Computed values

triclinic Rh2Cu5 (space group P-1), point defect Zn_Cu (next to 8 Cu and 4 Rh), on 1 of 20 sublattice sites
functional: DFT-LDA
mean density of states in a window of roughly ±0.4 eV centred on EF: 0.932 states/eV per atom

CaZnAl (space group C2/m), Au substituting for Zn, 1 in 12
functional: GGA-PBEsol
substitution energy E_sub: -1.08 eV

Ti5Nb2Au (space group I4/mmm), neutral Ti vacancy (next to 2 Au, 4 Nb and 2 Ti), 32-atom cell, from the pure elements
functional: PET-OMAD-S (machine-learned potential)
defect formation enthalpy ΔHf: 1.94 eV

tetragonal MnAu4Al2 (space group I4/mmm), point defect v_Mn^×, 28-site supercell
functional: HSE
remark: doubtful
total spin moment ms of the cell: 4.667 μ_B

B2 YRh
functional: r²SCAN
mean density of states in a window of roughly ±0.4 eV centred on EF: 0.458 states/eV per atom
Hill-averaged shear modulus GH: 33.76 GPa
polycrystalline Young's modulus (Hill): 92.42 GPa
elastic stiffness constant C11: 153.7 GPa
elastic stiffness constant C12: 98.88 GPa
elastic stiffness constant C44: 38.80 GPa

trigonal Ba2MgSn6 (space group P-3m1)
functional: MACE-MPA-0 (machine-learned potential)
E_f: -0.44 eV/atom

L10 FeNi, (110) face, 7.0-Å-thick slab
functional: GGA-PBEsol
WF: 4.73 eV

tetragonal Rb2TaSCl5 (space group I4mm)
functional: r²SCAN
calculated largest energy gap near the Fermi level: 2.574 eV
calculated highest occupied to lowest unoccupied eigenvalue gap: 2.574 eV